We ran HISS on Sb on the N site in β-Si3N4 (N site surrounded by 3 Si atoms averaging 1.74 Å away, m_tot(q = -1) = 1 μB, m_tot(q = -2) = 0 μB, q = -2 not in its ground-state configuration) (remark: it has rearranged away from the named sites; one charge is never the lowest (negative U); from an extrapolated curve; such barriers missed their lab check, and real ones can be far lower) and found that its classical thermal barrier for hole capture from the 1D configuration-coordinate model, starting charge state -2 is 2.36 eV.